First-principles data

compound	system	method	remark	result
β-Si3N4(0001) with 6.0 NH2 and 6.0 NH per nm²	band of the antisymmetric N-H stretch of weakly hydrogen-bonded NH2 bonded to Si (2 modes per cell) at the reacting site after the step N-H* + HfBr4 → N-HfBr3* + HBr, 1.5 nm² cell	r2SCAN+rVV10	not checked against measurements; the product may have lower forms	out-of-plane IR intensity per cell 0.2 km/mol
H2 dissociation (H2* → 2 H*) on Ir(111) with 2.9 preadsorbed PF3 per nm²	slab cell with a surface area of 1.03 nm²	harmonic transition-state theory on r2SCAN+rVV10//rev-vdW-DF2	the same calculation in rev-vdW-DF2 missed its lab check on clean surfaces' barriers; a stray imaginary mode, so a lower structure may lie near; the saddle is mainly another motion than the bond's breaking	log10(k1/s⁻¹), forward step, T = 200 °C 11.6; log10(k1/s⁻¹), forward step, T = 300 °C 11.7; log10(k1/s⁻¹), forward step, T = 400 °C 11.7; log10(k_rev/s⁻¹) at 300 °C, per site at unit coverages 5.0; log10 of the reactive sticking coefficient at 300 °C, neglecting site blocking by the layer -0.2
Cl-covered In0.5Ga0.5As(110) at a coverage of 5.5 Cl atoms/nm², starting from the clean surface	removal of one surface atom as InCl(g), 1.46 nm² slab cell	rev-vdW-DF2//r2SCAN+rVV10	not checked against measurements; a rebuilt layer, which a real surface needn't reach; an upper bound; the alloy is an ordered stand-in	ΔE_rem (minimum over sites found, any ligands supplied by the surface) 1.64 eV
Ge(100)-(2×1) with 0.5 ML SH and 0.5 ML H (one of each on every dimer, SH all on one side of the row)	band of the antisymmetric Hf-N stretch of N bonded to two C and Hf (mixed with the rock of CH3 bonded to N; symmetric N-C stretch of CH3 bonded to N; one mode per cell) at the reacting site after the step S-H* + Hf(NMe2)4 → S-Hf(NMe2)3* + HNMe2, 1.3 nm² per periodic cell	rev-vdW-DF2	not checked against measurements; the product may have lower forms	out-of-plane IR intensity per cell 3.6 km/mol